First-principles data

Q: What does LDA give for ZnCdRh4O8 (F-43m)?
A: The shear modulus (VRH average) is 47.04 GPa, the isotropic Young's modulus in the Voigt–Reuss–Hill (VRH) scheme is 131.6 GPa, the ω_max(Γ) of the simulation cell is 683.4 cm⁻¹, the energy relative to the composition-weighted average of ZnRh2O4 and CdRh2O4 in their Fd-3m forms is 13.82 meV/atom, the ν_VRH is 0.398 and the polycrystalline longitudinal sound velocity is 6.060 km/s.

Q: What does PBE+D3(BJ) give for a (110)-oriented slab of AlAs (about 14 Å thick, with Sb for the outermost As)?
A: The ionization energy is 4.73 eV.

Q: What does r2SCAN give for RuTiO3 (R3c, No. 161)?
A: The enthalpy of formation is -2.27 eV per atom.

Q: What does PBE+D3(BJ) give for InSbSTe2 (R3m, No. 160)?
A: The calculated VBM–CBM gap is 0.00 eV.

Task: estimate the PBEsol result for Ge2SnN4 (P21/m, No. 11) (remark: doubtful).
Answer: hole conductivity effective mass (directional harmonic mean) 5.091 m_e

When In (tetragonal, I4/mmm) is measured, the work function is 4.12 eV.
Q: What does PBE give for a (110)-oriented surface of In (I4/mmm, No. 139) (19.5 Å film)?
A: The work function is 3.95 eV.

Experimentally, bulk TlBr (CsCl structure, Pm-3m) has a smallest direct gap of 3.02 eV (4.2 K, X6+ to X6-).
Q: What does r2SCAN+SOC give for a (001)-oriented surface of rock-salt TlBr (Fm-3m, No. 225) (6.8 Å film)?
A: The calculated min. direct gap is 3.169 eV.

Task: estimate the PBEsol result for a sheet of In2SeS (remark: doubtful).
Answer: CBM depth below vacuum 4.35 eV

Task: estimate the rev-vdW-DF2 result for a sheet of Hf2TiS6 (C2/m) (2 layers).
Answer: conduction-band effective mass 0.54 m_e

Task: estimate the PBE result for a (010)-oriented slab of GaTi2Si (about 10 Å thick (on the ordered crystal's own axes), with Ge for the outermost Ga).
Answer: DOS near EF (about ±0.2 eV) 0.763 states/eV per atom, spin polarisation in the vicinity of the Fermi level -9.15 % and maximum site-projected spin moment 0.534 μB

Q: What does rVV10 give for Ge2InSbTe5 (P3m1, No. 156)?
A: The lattice parameter a is 4.315 Å and the unit-cell edge length c is 17.59 Å.

Q: What does PBEsol give for Zr4Hf3C2N5 (I4mm, No. 107)?
A: The DOS near EF (about ±0.4 eV) is 0.264 states/eV per atom.